Simulation summary

Crystal, Space group, System, Theory, Remark, CO adsorption energy (RPA) [eV]
C₃Pd₂V₄, P3̄m1, (0001) facet, "RPA, on RPBE's structures", -, -0.63
WPtAg, I4mm, (001) surface, "RPA, on RPBE's structures", -, -0.12
CuZn2AlS4, I-42m, "(110) surface, sites: 1", "RPA, on RPBE's structures", -, -0.57
Mg5Rh2Pd, Immm, "(001) surface, sites: 2", "RPA, on RPBE's structures", relaxed again to a volume 11% larger than its try's, -0.14
AlWO4, C2/m, "(20-1) surface, sites: 1", "RPA, on RPBE's structures", -, -0.57
Cu₃Ni, Pm3̄m, (111) facet, "RPA, on RPBE's structures", -, -1.43
Pt2GaGe, Pmn21, "(101) surface, sites: 1", "RPA, on RPBE's structures", -, -0.60
Ni7Ge3, C2/m, (100) surface, "RPA, on RPBE's structures", -, -1.03